DFT-PBE run on ordered ZnS₀.₅Se₀.₅ (P-4m2), -0.75% (110) biaxial strain finished: reciprocal of the direction-averaged inverse hole effective mass = 0.316 m₀, E(ε) − E(0) = 0.683 meV/atom, half-trace of the in-plane stress tensor (compression negative) = -0.623 GPa
DFT-PBE run on CoGa₂O₄ (cobalt gallate) (Fd-3m), -1% axial strain in the [110] direction (remark: doubtful) finished: reciprocal of the direction-averaged inverse hole effective mass = 3.291 m₀